Calculated properties

According to r²SCAN, orthorhombic SnRh4As3 (space group No. 44) has an ε_2^inter(3 eV) of 14 and an ε_2^inter(5 eV) of 12.

At the r²SCAN level, tetragonal Zr2MgLa (space group No. 99) shows an ε_2^inter(3 eV) of 12 and an ε_2^inter(5 eV) of 4.9.

At the r²SCAN level, orthorhombic AlCo5 (space group No. 65) shows an ε_2^inter(3 eV) of 13 and an ε_2^inter(5 eV) of 5.3.

According to r2SCAN+rVV10, rhombohedral Ag3CaTe3 (space group No. 148) has an ε_2^inter(0.5 eV) of 22, an ε_2^inter(0.75 eV) of 11, an ε_2^inter(1 eV) of 6.1, an ε_2^inter(1.25 eV) of 3.7, an ε_2^inter(1.5 eV) of 1.8 and an ε_2^inter(2 eV) of 0.18.

At the r²SCAN level, orthorhombic Zn5AgPd6 (space group No. 71) shows an ε_2^inter(3 eV) of 9.5 and an ε_2^inter(5 eV) of 5.5.

At the r²SCAN level, SrNiPd2In4 (space group R-3m) shows an ε_2^inter(3 eV) of 8.7 and an ε_2^inter(5 eV) of 5.7.

At the r2SCAN+rVV10 level, tetragonal InCu3Te4 (space group No. 115) shows an ε_2^inter(3 eV) of 4.8 and an ε_2^inter(5 eV) of 11.

At the r²SCAN level, monoclinic NiZr2 (space group No. 12) shows an ε_2^inter(0.5 eV) of 71, an ε_2^inter(0.75 eV) of 53, an ε_2^inter(1 eV) of 41, an ε_2^inter(1.25 eV) of 35, an ε_2^inter(1.5 eV) of 35 and an ε_2^inter(2 eV) of 25.

According to r2SCAN+rVV10, tetragonal ordered SrAg2Sb1.5As0.5 (space group No. 115) has an ε_2^inter(3 eV) of 14 and an ε_2^inter(5 eV) of 6.5.

At the r²SCAN level, tetragonal AgRu4Hf5 (space group No. 123) shows an ε_2^inter(3 eV) of 14 and an ε_2^inter(5 eV) of 13.

According to r²SCAN, tetragonal RhMn3Sc2Si4 (space group No. 115) has an ε_2^inter(0.5 eV) of 44, an ε_2^inter(0.75 eV) of 48, an ε_2^inter(1 eV) of 35, an ε_2^inter(1.25 eV) of 29, an ε_2^inter(1.5 eV) of 25 and an ε_2^inter(2 eV) of 20.

According to r²SCAN, tetragonal Al8Ni4Ca (space group No. 139) has an ε_2^inter(3 eV) of 20 and an ε_2^inter(5 eV) of 10.

According to r²SCAN, PdSb2 (space group Pa-3) has an ε_2^inter(0.5 eV) of 30, an ε_2^inter(0.75 eV) of 37, an ε_2^inter(1 eV) of 28, an ε_2^inter(1.25 eV) of 54, an ε_2^inter(1.5 eV) of 42 and an ε_2^inter(2 eV) of 38.

According to r²SCAN, tetragonal Ga2Sc3Ge3 (space group No. 108) has an ε_2^inter(3 eV) of 19 and an ε_2^inter(5 eV) of 9.6.

According to r²SCAN, orthorhombic In3RhMg2 (space group No. 51) has an ε_2^inter(0.5 eV) of 50, an ε_2^inter(0.75 eV) of 36, an ε_2^inter(1 eV) of 31, an ε_2^inter(1.25 eV) of 33, an ε_2^inter(1.5 eV) of 32 and an ε_2^inter(2 eV) of 32.

According to r²SCAN, tetragonal Sc5NS4 (space group No. 139) has an ε_2^inter(0.5 eV) of 31, an ε_2^inter(0.75 eV) of 11, an ε_2^inter(1 eV) of 3.7, an ε_2^inter(1.25 eV) of 5.7, an ε_2^inter(1.5 eV) of 6.4 and an ε_2^inter(2 eV) of 4.9.